DFT results

[r2SCAN+rVV10] Al2RhC4O4Cl7 (P-1): number of electrons in occupied 2p states per O atom = 4.3, occupied O 2p band centre relative to the VBM = -6.67 eV, number of electrons in occupied 3p states per Cl atom = 5.5, occupied Cl 3p band centre relative to the VBM = -2.18 eV